Computed values

triclinic WNi<sub>6</sub>Pt<sub>2</sub> (No. 2) was studied in r2SCAN, where its site-projected magnetic moment of W equals -0.05 Bohr magnetons.
Within r2SCAN, O3-KCrS<sub>2</sub> is found to have a G of 39.3 GPa, a Young's modulus E of 97.2 GPa, a transverse contraction ratio of 0.24, a density of 3.16 g/cm3, a K of 61.2 GPa and a Ranganathan–Ostoja-Starzewski anisotropy index of 0.68.
tetragonal MnTaWO<sub>6</sub> (No. 102) was studied in r2SCAN+U, where its bulk modulus divided by modulus of rigidity equals 2.24, its speed of sound (longitudinal) equals 6.20 km/s, its transverse acoustic velocity equals 3.28 km/s, its average sound velocity equals 3.67 km/s, its Debye temperature θ<sub>D</sub> equals 481 K and its κ<sub>L</sub>,min equals 1.4 W/(m K).
trigonal MnCr<sub>2</sub>O<sub>8</sub> (No. 147) was studied in r2SCAN+U+rVV10, where its m*<sub>DOS</sub> (electrons) equals 9.3 m_e, its conduction-band effective DOS at 300 K equals 7.2e+20 per cm³, its separation between the lowest conduction band and the next one of the same spin equals 0.00 eV, its ΔE from CBM to opposite-spin CBM equals 0.33 eV, its effective mass of a hole (m*<sub>h</sub>) equals 4.6 m_e and its density of states effective mass of holes equals 7.7 m_e.
monoclinic BaSr<sub>2</sub>MnCl<sub>8</sub> (No. 10) was studied in r2SCAN+U+rVV10, where its site-projected magnetic moment of Mn equals 4.53 Bohr magnetons.
Within r2SCAN+U, monoclinic SrCu<sub>2</sub>(SeO<sub>3</sub>)<sub>2</sub>Cl<sub>2</sub> (No. 4) is found to have an occupation n_2p per O atom of 5.0 and a centroid of the occupied O 2p PDOS (E<sub>VBM</sub> = 0) of -2.91 eV.
Within r2SCAN, monoclinic LaCu<sub>2</sub>O<sub>4</sub> (No. 15) is found to have a m*<sub>h</sub>,b of 2.5 m_e, a m<sub>h</sub>* normal to the bc plane of 5.7 m_e and a hole effective mass along the c axis of 11 m_e.
Within HSE06, monoclinic Sr<sub>2</sub>Mg<sub>2</sub>P<sub>3</sub> (No. 12) is found to have a computed E<sub>g</sub> (direct) of 1.21 eV and a computed E<sub>g</sub> (with SOC) of 1.10 eV.
Within r2SCAN+rVV10, trigonal BaMgCdAs<sub>2</sub> (No. 156) is found to have an average Bader charge of Ba of 1.33 e, an average Bader charge of Mg of 1.59 e, an average Bader charge of Cd of 0.39 e and an average Bader charge of As of -1.66 e.
Within r2SCAN, monoclinic CmAtO<sub>5</sub> (No. 15) is found to have a Cm spin moment magnitude (with SOC) of 5.77 Bohr magnetons.
tetragonal Ba<sub>2</sub>RhPt<sub>3</sub>In<sub>4</sub> (No. 115) was studied in r2SCAN, where its occupation n_5p per Ba atom equals 5.9, its normalized first moment of the occupied Ba 5p projected density of states about E<sub>F</sub> equals -13.51 eV, its occupation n_4d per Rh atom equals 8.6, its normalized first moment of the occupied Rh 4d projected density of states about E<sub>F</sub> equals -1.87 eV, its occupation n_5d per Pt atom equals 9.2 and its normalized first moment of the occupied Pt 5d projected density of states about E<sub>F</sub> equals -3.07 eV.
Within r2SCAN, trigonal HfTaSnC (No. 164) is found to have an average Bader volume per Hf atom of 13.6 Å^3, an average Bader volume per Ta atom of 14.0 Å^3, an average Bader volume per Sn atom of 25.4 Å^3 and an average Bader volume per C atom of 12.8 Å^3.